Computed values

HSE06@PBE run on ordered Sn0.125Si0.875 in P-43m finished: calculated electronic band gap = 0.71 eV
GGA-PBE run on V2TaMoO8 in Cmmm finished: theoretical density = 6.386 g/cm^3, mean nearest-neighbor separation = 1.982 Å, unit cell dimension a = 6.606 Å, cell length b = 6.721 Å, unit-cell edge length c = 5.935 Å, average distance from the Ta site to its 6 nearest neighbors = 2.013 Å
SCAN run on TiMo2NiGe8 in Pm, -3% biaxial strain in the (010) plane finished: electronic DOS in a window of about ±0.4 eV centered on the Fermi energy = 0.338 states/eV per atom
GGA-PBE run on Pb2ZnSSe2 in Cm finished: E_f = -0.52 eV per atom
WC run on HfNb2N3 in P2/m, at 15 GPa finished: electronic DOS in a window of about ±0.4 eV centered on the Fermi energy = 0.380 states/eV per atom
r²SCAN run on TaVN2 in P4/mmm (remark: doubtful) finished: mean carrier speed at the Fermi energy = 4.276 10⁵ m/s
PET-OMat-S (machine-learned potential) run on FeCoNi2Si8 in P4mm finished: c44 = 60.81 GPa, VRH Poisson's ratio = 0.345, polycrystalline P-wave velocity = 6.598 km/s, polycrystalline transverse sound velocity = 3.212 km/s, θD^el = 456.7 K
GGA-PBEsol run on TiSiC2 in P63mc, on the lattice of ZrSiC2 finished: mean nearest-neighbor separation = 1.994 Å, average distance from the Ti site to its 4 nearest neighbors = 2.090 Å